First-principles data

We ran EAM (force field) on CoFe in P-3m1 (-1% biaxial strain in the (10-10) plane) and found that its elastic strain energy is 1.356 meV/atom and its mean biaxial stress (tension positive) is -1.998 GPa.

When Cs2Ba3Sr3 in R3m (+1% uniaxial strain along [0001]) is calculated with PET-OMat-S (machine-learned potential), the elastic strain energy is 0.347 meV/atom and the longitudinal stress in uniaxial tension (+) or compression (−) is 0.164 GPa.